bare tungsten(110), reaction Ta(NtBu)(NMe2)3 → C10H26N4Ta* + H* (by C-H scission; Ta(NtBu)(NMe2)3 = (tert-butylimido)tris(dimethylamido)tantalum) at a full inhibitor layer of aniline (bound by aniline → C6H6N* + ½ H2; 2.7 per nm²), less one molecule per cell,, lateral cell area 1.48 nm², under 10 Pa of gas
functional: transition-state theory on optB88-vdW//r2SCAN+rVV10
remark: not checked against measurements; with estimated vibrations
common logarithm of the rate coefficient for the reverse process (per second) at 250 °C: 5.8
log10 of the reactive sticking probability at 250 °C: -4.4

a-HfO₂ slab with 6.7 surface OH per nm², methoxo(methyl)bis(methylcyclopentadienyl)hafnium adsorbed on a full inhibitor layer of ethanol (bound by EtOH + OH* → C2H5O* + H2O; 5.9 per nm²), less one molecule per cell,, slab cell with a surface area of 1.19 nm²
functional: rev-vdW-DF2//r2SCAN+rVV10
remark: not checked against measurements; one patch of a glass that a learned potential made
E_ads of the molecule (negative = bound): -0.81 eV

clean TiN(100), reaction SiH3(NSi2H6) → SiH3* + NSi2H6* at a full inhibitor layer of aniline (bound by aniline → C6H6N* + ½ H2; 4.5 per nm²), less one molecule per cell,, lateral cell area 1.78 nm², under 10 Pa of gas
functional: transition-state theory on r2SCAN+rVV10
remark: not checked against measurements; from a constrained structure, not a true saddle; the product can fall back, so it assumes a further step that takes 1 s; the top may be a constrained point on the way into the layer; with estimated vibrations
log10 of the site-normalized net reaction rate in s⁻¹ at 150 °C, with competing channels neglected: -6.1
log10 of the site-normalized net reaction rate in s⁻¹ at 250 °C, with competing channels neglected: -8.0
log10 of the site-normalized net reaction rate in s⁻¹ at 350 °C, with competing channels neglected: -9.2

a-SiO₂ slab with 4.1 surface OH per nm², bis(ethylcyclopentadienyl)ruthenium adsorbed on a full inhibitor layer of phenol (bound by phenol + OH* → C6H5O* + H2O; 4.1 per nm²), less one molecule per cell,, lateral cell area 1.45 nm², under 10 Pa of gas
functional: transition-state theory on rev-vdW-DF2//r2SCAN+rVV10
remark: not checked against measurements; one patch of a glass that a learned potential made; the slab has a lower form; with estimated vibrations
log10 of the equilibrium fractional coverage of the molecular (non-dissociated) precursor state at 250 °C, ignoring its reactions: -7.8